crystal; system; functional; remark; result
AlH2(N(CH3)2)(ads) → AlH2(ads) + N(CH3)2(ads) on Al3Sc(111) (Al/Sc-terminated); -; harmonic transition-state theory on rev-vdW-DF2; this method missed its lab check on barriers; "log10 of the forward rate constant in s⁻¹ (200 °C) 6.0; log10 of the forward rate constant in s⁻¹ (300 °C) 7.3; log10 of the forward rate constant in s⁻¹ (400 °C) 8.2; log10 of the backward rate constant in s⁻¹ (300 °C, per site at unit coverages) 8.9; log10 of the reaction probability per collision from the gas (300 °C) 0.0"
reaction Ti(CH3CH(CH3)O)(CH3C(CH3)O)* → Ti(CH3CH(CH3)O)* + CH3C(CH3)O* on Al-terminated Al3Ti(110); -; harmonic transition-state theory on optB88-vdW//rev-vdW-DF2; "the same calculation in rev-vdW-DF2 missed its lab check on barriers; the program warned about an electronic state; the saddle has no imaginary mode on a rigid slab"; "log10 of the forward rate constant in s⁻¹ (200 °C) -1.5; log10 of the forward rate constant in s⁻¹ (300 °C) 1.0; log10 of the forward rate constant in s⁻¹ (400 °C) 2.7"
the reaction Ni(Me-amd)2* → Ni(Me-amd)* + Me-amd* on Si-terminated NiSi2(111); Me-amd: N,N'-dimethylacetamidinate; harmonic transition-state theory on RPBE//rev-vdW-DF2; -; "log10 of the forward rate constant in s⁻¹ (200 °C) 8.1; log10 of the forward rate constant in s⁻¹ (300 °C) 9.0; log10 of the forward rate constant in s⁻¹ (400 °C) 9.6; log10 of the backward rate constant in s⁻¹ (300 °C, per site at unit coverages) -1.9; log10 of the reaction probability per collision from the gas (300 °C) 0.0"
conversion of adsorbed CH2CHCHCH2 and adsorbed oxygen into adsorbed CH2CHCHCH and adsorbed OH on Rh(111); -; harmonic transition-state theory on optB88-vdW//rev-vdW-DF2; the same calculation in rev-vdW-DF2 missed its lab check on barriers; "log10 of the forward rate constant in s⁻¹ (200 °C, per site at unit coverages) -1.5; log10 of the forward rate constant in s⁻¹ (300 °C, per site at unit coverages) 1.1; log10 of the forward rate constant in s⁻¹ (400 °C, per site at unit coverages) 2.9; log10 of the backward rate constant in s⁻¹ (300 °C, per site at unit coverages) 2.8"
reaction Mo(PhEt)2* + O* → Mo(PhEt)* + cyclo[C(CH2CH3)CHCH(O)CHCHCH]* on Mo(111); PhEt: ethylbenzene; harmonic transition-state theory on r2SCAN+rVV10//rev-vdW-DF2; "the same calculation in rev-vdW-DF2 missed its lab check on barriers; only an estimate, as no saddle converged"; "log10 of the forward rate constant in s⁻¹ (200 °C, per site at unit coverages) 13.0; log10 of the forward rate constant in s⁻¹ (300 °C, per site at unit coverages) 13.1; log10 of the forward rate constant in s⁻¹ (400 °C, per site at unit coverages) 13.1; log10 of the backward rate constant in s⁻¹ (300 °C, per site at unit coverages) -11.4"
reaction Ru(acac)2(CO)* → Ru(acac)(CO)* + acac* on Ru(10-11); acac: acetylacetonate; harmonic transition-state theory on optB88-vdW//rev-vdW-DF2; "the same calculation in rev-vdW-DF2 missed its lab check on barriers; the barrier may be too low, as DFT didn't follow the whole path"; "log10 of the forward rate constant in s⁻¹ (200 °C) 8.1; log10 of the forward rate constant in s⁻¹ (300 °C) 9.1; log10 of the forward rate constant in s⁻¹ (400 °C) 9.7; log10 of the backward rate constant in s⁻¹ (300 °C, per site at unit coverages) 4.1"
the reaction SiFCH3* → CH3* + SiF* on Ni-terminated δ-Ni2Si(100) (axes b < a < c); -; harmonic transition-state theory on r2SCAN+rVV10//rev-vdW-DF2; the same calculation in rev-vdW-DF2 missed its lab check on barriers; "log10 of the forward rate constant in s⁻¹ (200 °C) 6.2; log10 of the forward rate constant in s⁻¹ (300 °C) 7.4; log10 of the forward rate constant in s⁻¹ (400 °C) 8.3; log10 of the backward rate constant in s⁻¹ (300 °C, per site at unit coverages) 11.1"
reaction Al(Me-amd)Cl* → AlCl* + Me-amd* on Al-terminated RuAl(100); Me-amd: N,N'-dimethylacetamidinate; harmonic transition-state theory on rev-vdW-DF2; this method missed its lab check on barriers; "log10 of the forward rate constant in s⁻¹ (200 °C) 8.7; log10 of the forward rate constant in s⁻¹ (300 °C) 9.7; log10 of the forward rate constant in s⁻¹ (400 °C) 10.4; log10 of the backward rate constant in s⁻¹ (300 °C, per site at unit coverages) 9.5"
the reaction Ta(NH)Br5* → Ta(NH)Br4* + Br* on N-terminated ε-TaN(10-11); -; harmonic transition-state theory on r2SCAN+rVV10//rev-vdW-DF2; the same calculation in rev-vdW-DF2 missed its lab check on barriers; "log10 of the forward rate constant in s⁻¹ (200 °C) 12.0; log10 of the forward rate constant in s⁻¹ (300 °C) 12.1; log10 of the forward rate constant in s⁻¹ (400 °C) 12.1; log10 of the backward rate constant in s⁻¹ (300 °C, per site at unit coverages) -15.9"
Al(N(CH3)2)2* → Al(N(CH3)2)* + N(CH3)2* on the Al/Rh-terminated RhAl(110) surface; -; harmonic transition-state theory on rev-vdW-DF2; this method missed its lab check on barriers; "log10 of the forward rate constant in s⁻¹ (200 °C) 6.1; log10 of the forward rate constant in s⁻¹ (300 °C) 7.5; log10 of the forward rate constant in s⁻¹ (400 °C) 8.5; log10 of the backward rate constant in s⁻¹ (300 °C, per site at unit coverages) 9.7"
reaction NiCl* → Ni* + Cl* on Al/Ni-terminated NiAl(110) precovered with 6.4 CH per nm²; 0.94 nm² cell; harmonic transition-state theory on rev-vdW-DF2; "this method missed its lab check on clean surfaces' barriers; the surface itself rearranges; the layer rearranges into a lower form than its reference; the layer has a lower arrangement that the search missed; counts from the reactant's rearranged layer"; "log10 of the forward rate constant in s⁻¹ (200 °C) 9.3; log10 of the forward rate constant in s⁻¹ (300 °C) 9.9; log10 of the forward rate constant in s⁻¹ (400 °C) 10.3"
the reaction IrCl(CO)3* + B* → Ir(CO)3* + BCl* on Ir(111); -; harmonic transition-state theory on rev-vdW-DF2; this method missed its lab check on barriers; "log10 of the forward rate constant in s⁻¹ (200 °C, per site at unit coverages) 6.7; log10 of the forward rate constant in s⁻¹ (300 °C, per site at unit coverages) 7.7; log10 of the forward rate constant in s⁻¹ (400 °C, per site at unit coverages) 8.4; log10 of the backward rate constant in s⁻¹ (300 °C, per site at unit coverages) -0.3"